First-principles data

We ran r²SCAN with HSE06 band edges on a carbon dopant on a nitrogen site (CN) in triclinic Ga3 N3 O1 Zn1 [P1, #1] (site 1a at 0.49 0.5 0.19, in equilibrium with the phases into which the crystal would decompose) and found that its charge-state +1 formation energy (E_F at the VB maximum) is 3.55 eV, its charge-state 0 formation energy (E_F at the VB maximum) is 2.67 eV and its charge-state -1 formation energy (E_F at the VB maximum) is 3.67 eV.